DFT-r2SCAN run on Si3Ge (P-4m2) with Tl on 1.04% of the Si sites (3.8×10²⁰ cm⁻³), ordered alloy, periodic array of neutral dopants, site beside 2 Si and 2 Ge, at the undoped r2SCAN lattice, site symmetry mm2, no spin-orbit coupling (remark: not checked against measurements; another form is close in energy, and other methods may prefer it; one dopant per cell can't show mixed charge states) finished: ratio of free-hole concentration to dopant concentration = 1
TASK on r2SCAN geometries run on InSb (F-43m) with C on 6.25% of the Sb sites (9.0×10²⁰ cm⁻³), periodic array of neutral dopants, at the undoped r2SCAN+rVV10 lattice, no spin-orbit coupling (remark: not checked against measurements) finished: ratio of free-hole concentration to dopant concentration = 1
DFT-r2SCAN run on V-doped SiGe (F-43m, 6.25% of Si sites substituted, 1.5×10²¹ cm⁻³), ordered alloy, periodic array of neutral dopants, at the undoped r2SCAN lattice, no spin-orbit coupling (remark: not checked against measurements; one dopant per cell can't show mixed charge states) finished: ratio of free-hole concentration to dopant concentration = 1
TASK on r2SCAN geometries run on AlAs (F-43m) with Zn on 6.25% of the Al sites (1.4×10²¹ cm⁻³), periodic array of neutral dopants, at the undoped r2SCAN lattice, no spin-orbit coupling (remark: not checked against measurements) finished: ratio of free-hole concentration to dopant concentration = 1
TASK on r2SCAN geometries run on GaSb (F-43m) with Be on 1.56% of the Ga sites (2.7×10²⁰ cm⁻³), periodic array of neutral dopants, at the undoped r2SCAN+rVV10 lattice, no spin-orbit coupling (remark: not checked against measurements) finished: ratio of free-hole concentration to dopant concentration = 1